DFT results

r2SCAN meta-GGA run on orthorhombic Ir8Nb2PbMg5 in Fmm2, short dopant–dopant distance (remark: doubtful: the average over energy may be far from the value at the Fermi level itself, and can even change the other way) finished: DOS near E_F (about ±0.4 eV) = 0.346 states/eV per atom
GGA-PBEsol run on tetragonal AlCu2CaS4 in I-42m, Al-site Cd, 1 out of 4 finished: DOS near E_F (about ±0.4 eV) = 0.320 states/eV per atom
optB86b-vdW run on Ca2InGaN2 in P4mm finished: DOS near E_F (about ±0.4 eV) = 0.105 states/eV per atom
r2SCAN+rVV10 run on cubic Ir3Cr in Pm-3m finished: DOS near E_F (about ±0.4 eV) = 0.696 states/eV per atom, degree of spin polarisation around E_F = 33.06 %, maximum local spin moment = 2.416 μB